{"formula": "zinc chloroborate boracite", "xc": "r2SCAN meta-GGA", "energy above the ground-state hull [meV atom⁻¹]": 0.0, "E_coh per atom [eV atom⁻¹]": 5.94, "ρ_calc [g/cc]": 3.88}
{"formula": "ZrPaCrO6", "sg": "P-31c", "xc": "r²SCAN+U", "average electron effective mass [m_0]": 2.20}
{"formula": "C8H6N2O3", "sg": "P21/c", "xc": "r²SCAN+rVV10", "nitrogen 2p occupation number per atom": 3.3, "mean energy of the filled nitrogen 2p states measured from the valence band edge [eV]": -5.60}
{"formula": "Ba2O2F2", "sg": "C2/m", "xc": "r2SCAN meta-GGA", "barium 5p occupation number per atom": 5.9, "mean energy of the filled barium 5p states measured from the valence band edge [eV]": -11.28, "oxygen 2p occupation number per atom": 4.7, "mean energy of the filled oxygen 2p states measured from the valence band edge [eV]": -2.80, "fluorine 2p occupation number per atom": 5.8, "mean energy of the filled fluorine 2p states measured from the valence band edge [eV]": -3.83}
{"formula": "C20H11ClN2O3", "sg": "P-1", "xc": "r²SCAN+rVV10", "nitrogen 2p occupation number per atom": 3.8, "mean energy of the filled nitrogen 2p states measured from the valence band edge [eV]": -4.63, "chlorine 3p occupation number per atom": 5.1, "mean energy of the filled chlorine 3p states measured from the valence band edge [eV]": -3.56}
{"formula": "TlMgSb", "sg": "Pnma", "xc": "r²SCAN+rVV10", "Mg–Sb nearest-neighbor distance [Å]": 2.86, "Tl–Sb nearest-neighbor distance [Å]": 3.34}
{"formula": "La2IrAu3Ga4", "sg": "P-4m2", "xc": "r2SCAN meta-GGA", "Au–Ga nearest-neighbor distance [Å]": 2.55, "Ir–Ga nearest-neighbor distance [Å]": 2.55, "La–Au nearest-neighbor distance [Å]": 3.33}
{"formula": "AgBaSi2", "sg": "Cmcm", "xc": "r2SCAN meta-GGA", "reflectivity for light of wavelength 450 nm [%]": 42, "reflectivity for light of wavelength 550 nm [%]": 41, "reflectivity for light of wavelength 633 nm [%]": 44, "reflectivity for light of wavelength 650 nm [%]": 44}
{"formula": "SmGaSb2", "sg": "C2221", "xc": "r²SCAN+rVV10", "small-sphere absorption in water over the 400–700 nm range [μm²/μm³]": 11, "small-sphere absorption in water over the 700–1350 nm range [μm²/μm³]": 4.5}
{"formula": "V3NbC2P2", "sg": "P3m1", "xc": "r2SCAN meta-GGA", "volume per atom [A^3/atom]": 12}
{"formula": "W3Nb6Ta", "sg": "P2_1/m", "xc": "r2SCAN meta-GGA", "Ta 5d PDOS at EF (states/eV/Ta atom)": 1.00, "Nb 4d PDOS at EF (states/eV/Nb atom)": 0.83, "W 5d PDOS at EF (states/eV/W atom)": 0.70}
{"formula": "Bi2Cu2ScO4Te2", "sg": "I4/mmm", "xc": "r²SCAN+rVV10", "tellurium 5p occupation number per atom": 4.6, "EF-referenced center of mass of the occupied Te 5p partial DOS [eV]": -3.32}